Calculated properties

| Crystal | Case | Functional | Remark | Result |
|---|---|---|---|---|
| InGaZnO4 (amorphous, low density, 5.24 g/cm³) | O atom (bonded to 1 In, 1 Ga and 1 Zn at 1.85 to 2.08 Å), no defects, quench #6 | r2SCAN | such values missed their lab check; a learned potential made the glass | ¹⁷O C_Q 5.05 MHz; asymmetry parameter η of the electric field gradient tensor 0.43 |
| amorphous SiO2 surface carrying 4.1 × 10¹⁴ OH/cm² | band of the C-C stretch of CH3 bonded to C (mixed with the wag of CH2 bonded to C and Si; one mode per cell) at the reacting site after the step O-H* + Si(nPr)Cl3 → O-Si(nPr)Cl2* + HCl, in-plane cell area of 1.5 nm² | PBEsol | one small patch, and a learned potential made the glass; the product may have lower forms | average length of the stretching bonds 1.522 Å |